Computed values

Calculations on Co<sub>6</sub>O<sub>5</sub>F<sub>7</sub> in P1, triclinic with r²SCAN+U yield an elastic constant C<sub>24</sub> of -22.0 GPa, an elastic constant C<sub>25</sub> of -8.5 GPa, an elastic constant C<sub>26</sub> of -16.2 GPa, an elastic constant C<sub>34</sub> of 8.0 GPa, an elastic constant C<sub>35</sub> of 10.8 GPa and an elastic constant C<sub>36</sub> of 28.5 GPa.

With DFT-r2SCAN, we obtain for the Sr-Mg-Ag compound SrMg<sub>3</sub>Ag in P2<sub>1</sub>/m, monoclinic (remark: elastically unstable) an elastic constant C<sub>44</sub> of 3.1 GPa, an elastic constant C<sub>55</sub> of 20.2 GPa, an elastic constant C<sub>66</sub> of 6.2 GPa, an elastic constant C<sub>15</sub> of -1.2 GPa, an elastic constant C<sub>25</sub> of -3.5 GPa and an elastic constant C<sub>35</sub> of 4.4 GPa.

With DFT-r2SCAN, we obtain for double perovskite Sr<sub>2</sub>ScSbO<sub>6</sub> in P2<sub>1</sub>/c, monoclinic an elastic constant C<sub>11</sub> of 278 GPa, an elastic constant C<sub>12</sub> of 102 GPa, an elastic constant C<sub>13</sub> of 110 GPa, an elastic constant C<sub>22</sub> of 279 GPa, an elastic constant C<sub>23</sub> of 85.5 GPa and an elastic constant C<sub>33</sub> of 279 GPa.

With DFT-r2SCAN, we obtain for Mn<sub>3</sub>RhS<sub>6</sub> (manganese rhodium sulfide) in R-3, rhombohedral an elastic constant C<sub>11</sub> of 114 GPa, an elastic constant C<sub>12</sub> of 40.4 GPa, an elastic constant C<sub>13</sub> of 43.1 GPa, an elastic constant C<sub>33</sub> of 110 GPa, an elastic constant C<sub>44</sub> of 30.1 GPa and an elastic constant C<sub>14</sub> of 0.2 GPa.